compound  space group  case  theory  remark  result
m-hafnia  -  (Si_Hf + W_Hf) complex, overall spin moment 2 μB when the defect charge is -2, 1 μB when it is -3, metastable arrangement when it is -2  r2SCAN meta-GGA  the pair isn't bound at some charges; one charge would lose its carrier to a band; from an extrapolated curve; such barriers missed their lab check, and real ones can be far lower  Marcus electron-capture barrier, q = -2 0.19 eV
indium arsenide (InAs)  F-43m  constant hydrostatic P = −2 GPa, tension ∥ [111], other σij relaxed, σ and ε referenced to the state under P alone  r2SCAN meta-GGA  -  ε_trans along [1-10] at ε_axial = +1% -0.2 %; ε_trans along [1-10] at ε_axial = +2.5% -0.4 %; ε_trans along [1-10] at ε_axial = +5% -0.8 %; ε_trans along [1-10] at ε_axial = +7.5% -1.1 %; ε_trans along [1-10] at ε_axial = +10% -1.3 %; ε_trans along [1-10] at ε_axial = +12.5% -1.4 %
a 4-atom Ag cluster on bare InP(110)  -  lowest form found, unreacted with the surface  rev-vdW-DF2  the same calculation in r2SCAN+rVV10 missed its lab check; an atom lies within the surface; includes a change of depth between the clusters  E_(N−1) + E1 − EN (adsorbed clusters and isolated adatom) 0.77 eV; energy to split into supported clusters of 2 and 2 atoms 0.05 eV
isolated Pt adatom on Au(111) under 1.5% biaxial tensile strain  -  -  r2SCAN+rVV10  -  d(ad–Au), shortest, most stable site 2.58 angstrom; zad − z_top(clean) at the lowest-energy site 1.73 angstrom; Bader charge at the preferred adsorption site -0.15 e; abs(μ_spin) on the adatom (Hirshfeld, lowest site) 0.00 μ_B; energy in the hcp hollow less that in the fcc hollow 0.147 eV
cleavage of the W–O bond by aqueous F⁻ in the WO2(OH)-OWO2OH cluster model of WO3  -  6 additional explicit waters, etchant concentration 1 mol/L, via initial coordination of the entering group to the metal  ωB97M-V/SMD//B3LYP-D4  this method missed its lab check; the change with temperature is unreliable; the metal has fewer neighbors than in many solids, so may react far more easily than its film; the metal may hold too few waters; ωB97M-V's barriers on metals are below measured ones; forms with a further bridge, which can be much lower, were left out  Gibbs free energy barrier at 80 °C (largest rise from the reactants or any preceding minimum) 46.1 kJ mol⁻¹; log10 of the pseudo-first-order Eyring rate constant per bond in s⁻¹ at 80 °C and 1 mol/L etchant 6.0
tungsten diselenide (WSe2)  P6_3/mmc  2H phase, stretched in the [10-10] direction, transverse and shear stresses relaxed  r2SCAN+rVV10  -  stored elastic energy at 1% elongation 1.2 meV atom⁻¹; stored elastic energy at 2.5% elongation 7.4 meV atom⁻¹; stored elastic energy at 5% elongation 27.9 meV atom⁻¹; stored elastic energy at 7.5% elongation 59.6 meV atom⁻¹; stored elastic energy at 10% elongation 100.6 meV atom⁻¹; stored elastic energy at 12.5% elongation 149.4 meV atom⁻¹
zinc-blende AlP  F-43m  Ba on Al's site  r2SCAN meta-GGA  -  d_min(Ba–P), q = -1 2.82 angstrom; Δr(Ba) from the lattice site, q = -1 0.66 angstrom
amorphous Si3N4 with surface densities of 4.3 F per nm² and 4.3 NH per nm²  -  O atom (bonded to H and C, and to Si of the surface; donating an H bond to N) of intact adsorbed MeOH, at a coverage of 0.86/nm²  HSE06 ΔSCF on r2SCAN+rVV10 geometries  not checked against measurements; one small patch, and a learned potential made the glass; the surface is metastable, as it has a lower form  O 1s CLS (ref. O bonded to H and C in MeOH gas) -0.17 eV
(111) face of bare rhodium  -  ordered monolayer of the sulfonic acid C6H6O3S (R-SO3H → RSO3* + ½ H2, R = phenyl), surface density 3.22 molecules per nm², 1 in each cell  optB88-vdW on rev-vdW-DF2 geometries  not checked against measurements  per-molecule reaction energy ΔEr (from the uncoated surface and gaseous reactant, ΔEr < 0 favorable) -1.54 eV
adsorbed platinum cluster of 6 atoms on single-layer MoTe2  -  most stable configuration found, no reaction with the surface  DFT (PBEsol)  the same calculation in r2SCAN+rVV10 missed its lab check; rests on an intact structure that is metastable against reacting with the surface; the program warned about an electronic state  average energy per atom needed to remove all atoms of the cluster from the surface to vacuum as free atoms 4.59 eV
hydroxyl-covered hexagonal La2O3(0001) bearing 10.0 OH groups per square nanometer  -  F atom (bonded to 3 La of the surface) of reacted ClF3 (split into ClF2 (on La) and F (on La)), at a coverage of 0.83/nm²  r2SCAN on r2SCAN+rVV10 geometries  one of several forms of this termination; the surface is metastable, as it has a lower form; other products may be lower  F Bader charge (ground state) -0.82 e
interfacial As dangling bond backed by two Ga and one Al, with F added, in Al2O3 on As-terminated GaAs(001)  -  within GaAs at 1.0 Å from interface 2, formed by Al2O3 and the lower GaAs(001) surface terminated by arsenic  r2SCAN meta-GGA  one site in one model; the site was built around H, so may be tight; a lower structure may be missing; the passivant doesn't stay bonded at the defect; includes a wider rearrangement of the stack; the defect moves or rebonds away from this site; not checked against measurements  F binding energy at fixed charge state q = -1 (free-atom reference, positive = bound) 5.24 eV; F binding energy Eb (free-atom reference, EF at the GaAs VBM, positive = bound) 3.66 eV; F binding energy Eb (free-atom reference, positive if bound, EF at GaAs midgap) 4.52 eV
MgO  Fm-3m  N on O's site next to N on O's site, charge +1, spin 1/2, about D2h symmetry, nucleus: N with 1 N at 1.47 Å and 4 Mg at 1.97 to 2.25 Å, part of the defect and with the most spin, mean of 2 alike  r2SCAN on HSE06 geometries  this charge is never the stable one; in a test radical the isotropic part was over 25% off the all-electron value  isotropic hyperfine parameter A_iso of ¹⁴N 24.5 MHz; axial part b of the ¹⁴N hyperfine interaction (A∥ = a_iso + 2b) 22.4 MHz
Nb_5/α-cristobalite SiO2(101) with 4.9 single Si–OH groups per nm²  -  lowest-energy flat-lying configuration  r2SCAN+rVV10  may include a change of the surface itself; the flat form isn't level  min. d(Nb–Nb), intracluster 2.27 angstrom; d_min to surface O 2.33 angstrom; Σq_Bader over the cluster atoms 1.34 e; total Hirshfeld spin moment of the cluster 0.8 μ_B; cluster–support adhesion energy, E_adh (gas-phase cluster fixed in the adsorbed geometry as reference, positive for binding) 3.23 eV
tungsten (W)  Im-3m  Mo impurity on the (110) surface, one Mo solute per 8.2 Å of ledge, unreconstructed vicinal (5 4 -1) face with ledges along [1-11] and terraces 11.6 Å across, energy zero taken as Mo embedded mid-terrace in the top layer, replacing one W  r2SCAN+rVV10 on rescaled PBEsol geometries  not checked against measurements  substitutional site energy at a step-edge W position -0.17 eV; site energy E_site of an impurity substituting for an outermost-layer W atom at the bottom of the step 0.12 eV; site energy of the solute adsorbed at the step, with a bulk reservoir for the extra tungsten atom 0.39 eV; site energy as a terrace adatom (extra W atom referenced to the bulk) 1.04 eV
fifth transition state in the aqueous cleavage of the Si-N bond of Si(OSiH3)(NH2)2-NHSiH3 (a cluster model of silicon oxynitride) by H3PO4 with H3O⁺  -  3 further explicit waters, etchant at 1 mol/L, its parts already together, associative path; at this point: H transfer  B3LYP-D4/C-PCM  -  internuclear distance of the scissile Si–N bond to the leaving group 1.784 angstrom; imaginary-mode frequency νi (magnitude) 811 cm⁻¹